Computed values

At the PBE+D3 level, trigonal GeSi$_{3}$O$_{8}$ (P312) (remark: doubtful: it includes the strain energy of another functional's geometry) shows a relative energy vs. P3 ordering of -1.496 meV atom⁻¹.